{"compound": "OTi₂Zr", "space_group": "No. 74", "method": "DFT-LDA", "remark": "doubtful: the cells may differ in a second way, such as a distortion that only some of them made, so their differences needn't come from the stated change", "electronic density of states near the Fermi level (within about 0.4 eV) [states/eV per atom]": 0.595, "highest Γ-point phonon frequency of the simulation cell [cm-1]": 599.0}
{"compound": "Ti6Fe4ZnIn", "space_group": "I4/mmm", "method": "WC", "electronic density of states near the Fermi level (within about 0.4 eV) [states/eV per atom]": 0.744}
{"compound": "Zr4CN", "space_group": "Cmmm", "method": "OFR2", "electronic density of states near the Fermi level (within about 0.4 eV) [states/eV per atom]": 0.595}
{"compound": "Pd₃PtSi₂", "space_group": "No. 122", "method": "DFT (r2SCAN)", "electronic density of states near the Fermi level (within about 0.4 eV) [states/eV per atom]": 0.368, "highest Γ-point phonon frequency of the simulation cell [cm-1]": 398.4}
{"compound": "MoP", "space_group": "No. 187", "method": "rev-vdW-DF2", "electronic density of states near the Fermi level (within about 0.4 eV) [states/eV per atom]": 0.413}
{"compound": "BaGa₃In", "space_group": "No. 42", "method": "r2SCAN-L", "electronic density of states near the Fermi level (within about 0.4 eV) [states/eV per atom]": 0.292}
{"compound": "Nb2SbAu9", "space_group": "P-3m1", "method": "DFT-LDA", "remark": "doubtful: a missing or small moment may come from starting with too little spin, or none", "electronic density of states near the Fermi level (within about 0.4 eV) [states/eV per atom]": 0.925}
{"compound": "Fe₃LaSi₆Y₂", "space_group": "No. 12", "method": "DFT (PBEsol)", "electronic density of states near the Fermi level (within about 0.4 eV) [states/eV per atom]": 0.703, "G_VRH [GPa]": 59.09, "modulus of elasticity (Hill average) [GPa]": 154.4, "highest Γ-point phonon frequency of the simulation cell [cm-1]": 398.5, "energy of mixing ΔE_mix (reference states: LaFeSi₂ and YFeSi₂, both in space group R3̄m) [meV/atom]": 13.15, "VRH Poisson's ratio": 0.306}
{"compound": "Hf₃Se₂", "space_group": "No. 139", "method": "r2SCAN+rVV10", "electronic density of states near the Fermi level (within about 0.4 eV) [states/eV per atom]": 0.322}
{"compound": "C₂SiSn", "space_group": "No. 8", "method": "DFT (PBEsol)", "electronic density of states near the Fermi level (within about 0.4 eV) [states/eV per atom]": 0.068, "highest Γ-point phonon frequency of the simulation cell [cm-1]": 989.9, "energy of mixing ΔE_mix (reference states: SiC and SnC, both in space group Imm2) [meV/atom]": 83.67}
{"compound": "LiNRb₂", "space_group": "No. 115", "method": "DFT (r2SCAN)", "electronic density of states near the Fermi level (within about 0.4 eV) [states/eV per atom]": 0.590}
{"compound": "Mn₆NbTa₂V₃", "space_group": "No. 65", "system": "(010) in-plane biaxial strain of +3%", "method": "DFT-LDA", "electronic density of states near the Fermi level (within about 0.4 eV) [states/eV per atom]": 0.624}
{"compound": "Fe₃Pt₆ScZr₂", "space_group": "No. 12", "method": "DFT (r2SCAN)", "electronic density of states near the Fermi level (within about 0.4 eV) [states/eV per atom]": 0.423, "degree of spin polarisation around EF [%]": -62.19, "highest Γ-point phonon frequency of the simulation cell [cm-1]": 262.4, "largest atomic spin magnetic moment [Bohr magnetons]": 2.808, "energy of mixing ΔE_mix (reference states: ScFePt₂ and ZrFePt₂, both in space group P4/mmm) [meV/atom]": -7.904}
{"compound": "AlC₂Ta₃", "space_group": "No. 194", "system": "pressurized to 8 GPa", "method": "DFT-LDA", "electronic density of states near the Fermi level (within about 0.4 eV) [states/eV per atom]": 0.178}
{"compound": "NaCl-type InTe", "method": "MS-B86bl", "electronic density of states near the Fermi level (within about 0.4 eV) [states/eV per atom]": 0.408}
{"compound": "N₆Ta₂TiV₃", "space_group": "No. 156", "method": "DFT-LDA", "electronic density of states near the Fermi level (within about 0.4 eV) [states/eV per atom]": 0.362}
{"compound": "Al₂GaV₃Zn₆", "space_group": "No. 12", "system": "(001) in-plane biaxial strain of -0.75%", "method": "SOGGA11", "electronic density of states near the Fermi level (within about 0.4 eV) [states/eV per atom]": 0.455, "ΔE vs. the undeformed cell [meV/atom]": 1.343, "avg. in-plane stress (+ = tension) [GPa]": -1.718}
{"compound": "GeLa₄Ru₄Si₃", "space_group": "No. 107", "method": "DFT (PBEsol)", "electronic density of states near the Fermi level (within about 0.4 eV) [states/eV per atom]": 0.694}
{"compound": "MgRh₄Zn₃Zr₄", "space_group": "No. 107", "system": "-1.6% uniaxial strain parallel to [001]", "method": "r2SCAN+rVV10", "electronic density of states near the Fermi level (within about 0.4 eV) [states/eV per atom]": 0.575, "ΔE vs. the undeformed cell [meV/atom]": 1.793, "σ_uniaxial (tensile > 0) [GPa]": -2.346}
{"compound": "Re₃S₅Te", "space_group": "No. 8", "method": "BEEF-vdW", "electronic density of states near the Fermi level (within about 0.4 eV) [states/eV per atom]": 0.530}
{"compound": "NiP₂Si", "space_group": "No. 5", "method": "DFT (PBEsol)", "electronic density of states near the Fermi level (within about 0.4 eV) [states/eV per atom]": 0.393}
{"compound": "TiVMoTe6", "space_group": "Cm", "method": "BEEF-vdW", "electronic density of states near the Fermi level (within about 0.4 eV) [states/eV per atom]": 0.607}
{"compound": "Ca₈CdPd₃", "space_group": "No. 89", "method": "DFT (PBEsol)", "electronic density of states near the Fermi level (within about 0.4 eV) [states/eV per atom]": 0.699, "G_VRH [GPa]": 16.74, "modulus of elasticity (Hill average) [GPa]": 43.76, "elastic stiffness c11 [GPa]": 65.50, "elastic stiffness c12 [GPa]": 29.39, "elastic stiffness c13 [GPa]": 22.73}
{"compound": "AlAsIn₃NP₂", "space_group": "No. 6", "method": "DFT-LDA", "electronic density of states near the Fermi level (within about 0.4 eV) [states/eV per atom]": 0.090, "energy of mixing ΔE_mix (reference states: Al₄NP₂As and In₄NP₂As, both in space group Pm) [meV/atom]": 51.16}